| Crystal | Space group | Functional | Result |
|---|---|---|---|
| RbSb2PO12S2 | P-1 | r2SCAN | ρ_calc 3.86 g/cm³; formation energy ΔEcp relative to the most competing phases -8 meV per atom; E_coh 4.49 eV per atom |
| BeLi4N2 | R-3m | r2SCAN+rVV10 | net spin moment 0.0 μ_B/atom |
| LuPdAs | P-62m | r2SCAN | theoretical energy gap 0.0 eV |
| MgLaNaH6 | P3 | r2SCAN+rVV10 | net spin moment 0.0 μ_B/atom |
| CaNiGeN | P4/nmm | r2SCAN | room-temperature resistivity 30 micro-ohm cm |
| AlI2Br | Cmc2_1 | HSE06 with spin-orbit coupling | VBM Rashba splitting coefficient calculated with HSE06 0.14 eV Å; overall single-axis fraction of the CBM spin texture (HSE06) 78 %; difference between the minimum direct gap and the fundamental gap (HSE06+SOC) 0.12 eV; overall uniaxial spin fraction at the valence band maximum in HSE06 97 %; valence-band-edge valley splitting calculated with HSE06 0.000 meV |
| TlSbP2Se6 | Pc | r2SCAN+rVV10 | net spin moment 0.0 μ_B/atom |
| RhCo2Ti | P4/mmm | r2SCAN | ρ_calc 8.77 g/cm³; formation energy ΔEcp relative to the most competing phases 45 meV per atom; E_coh 5.27 eV per atom; electronic density of states at the Fermi level N(EF) 0.55 per eV per atom |